{"compound": "TiRh3", "space_group": "Pm-3m, cubic", "system": "[111] axis strained uniaxially by +3%", "method": "MS2", "N(E) within ~0.2 eV of E_F [states/eV per atom]": 0.799, "mean Fermi speed [10⁵ m/s]": 4.309}
{"compound": "CsZn4BiAs2", "space_group": "P4/mmm, tetragonal", "system": "external pressure of 1 GPa", "method": "optB88-vdW", "N(E) within ~0.2 eV of E_F [states/eV per atom]": 0.143}
{"compound": "Ti2RhPtGa2", "space_group": "P-6m2, hexagonal", "system": "+0.8% (0001) biaxial strain", "method": "BLYP", "N(E) within ~0.2 eV of E_F [states/eV per atom]": 0.621, "ΔE vs. the undeformed cell [meV atom⁻¹]": 1.619, "mean in-plane normal stress in the tension-positive convention [GPa]": 2.094}
{"compound": "Nb2VZn", "space_group": "P4/mmm, tetragonal", "method": "PBEsol", "N(E) within ~0.2 eV of E_F [states/eV per atom]": 0.852, "mean Fermi speed [10⁵ m/s]": 3.345, "direction-averaged ω_p [eV]": 4.871, "bare in-plane plasma frequency ω_p,ab [eV]": 5.097, "c-axis Drude plasma frequency [eV]": 4.383, "(ρλ)_avg over directions [10⁻¹⁶ Ω m²]": 8.540}
{"compound": "Co2NiAl", "space_group": "P4/mmm, tetragonal", "system": "[110] axis strained uniaxially by -2%", "method": "mBEEF", "N(E) within ~0.2 eV of E_F [states/eV per atom]": 0.474, "mean Fermi speed [10⁵ m/s]": 3.082, "spin polarization around the Fermi energy [%]": -54.18, "maximum local spin moment [μ_B]": 1.595, "ΔE vs. the undeformed cell [meV atom⁻¹]": 5.479, "tension-positive uniaxial stress [GPa]": -8.021}
{"compound": "ordered PbGe0.6Si0.4", "space_group": "R3m, rhombohedral", "method": "PBEsol", "N(E) within ~0.2 eV of E_F [states/eV per atom]": 0.382}
{"compound": "ZrHfAlC", "space_group": "P-3m1", "system": "on the lattice of ZrNbAlC", "method": "HSE06", "N(E) within ~0.2 eV of E_F [states/eV per atom]": 0.249}
{"compound": "Ta5Ru", "space_group": "Cmmm, orthorhombic", "system": "[100] axis strained uniaxially by +1.5%", "method": "PBEsol", "N(E) within ~0.2 eV of E_F [states/eV per atom]": 0.761, "ΔE vs. the undeformed cell [meV atom⁻¹]": 2.113, "tension-positive uniaxial stress [GPa]": 2.980}
{"compound": "Ti2Ag4Ni2B", "space_group": "I4/mmm, tetragonal", "system": "in the Ti2Rh4Ni2B lattice", "method": "r²SCAN+rVV10", "N(E) within ~0.2 eV of E_F [states/eV per atom]": 0.800, "spin polarization around the Fermi energy [%]": 45.72, "maximum local spin moment [μ_B]": 1.242}
{"compound": "TiRuAl4", "space_group": "Cmmm, orthorhombic", "method": "r²SCAN", "N(E) within ~0.2 eV of E_F [states/eV per atom]": 0.356}
{"compound": "CaCuSi3", "space_group": "I4mm, tetragonal", "method": "MS0", "N(E) within ~0.2 eV of E_F [states/eV per atom]": 0.187}
{"compound": "WCu5", "space_group": "P-62m, hexagonal", "system": "in the WRu5 lattice", "method": "r²SCAN", "N(E) within ~0.2 eV of E_F [states/eV per atom]": 0.408, "direction-averaged ω_p [eV]": 2.619, "bare in-plane plasma frequency ω_p,ab [eV]": 2.463, "(ρλ)_avg over directions [10⁻¹⁶ Ω m²]": 23.46, "ρ_0λ within the basal plane [10⁻¹⁶ Ω m²]": 29.12, "bulk resistivity × MFP, c direction [10⁻¹⁶ Ω m²]": 16.89}
{"compound": "Ag2CuSiSSe3", "space_group": "Cm, monoclinic", "method": "HSE06", "N(E) within ~0.2 eV of E_F [states/eV per atom]": 0.453}
{"compound": "Nb3MoO6", "space_group": "R3, rhombohedral", "method": "PBEsol", "N(E) within ~0.2 eV of E_F [states/eV per atom]": 0.658}
{"compound": "MgCuAl", "space_group": "I4mm, tetragonal", "method": "HSE12s", "remark": "doubtful: the k-mesh, or the interpolation on it, may be too coarse", "N(E) within ~0.2 eV of E_F [states/eV per atom]": 0.266, "mean Fermi speed [10⁵ m/s]": 11.17}
{"compound": "LuPd2Sn", "space_group": "Fm-3m, cubic", "system": "shear strain of +1.5% between the [001] and [110] directions", "method": "vdW-DF-cx", "N(E) within ~0.2 eV of E_F [states/eV per atom]": 0.441, "mean Fermi speed [10⁵ m/s]": 5.752, "ΔE vs. the undeformed cell [meV atom⁻¹]": 0.662, "shearing stress [GPa]": 0.812}